{"formula": "orthorhombic Ti3Nb", "sg": "Pmmn, orthorhombic", "xc": "PET-OMAD-S (machine-learned potential)", "volume [Å³ per atom]": 16.9}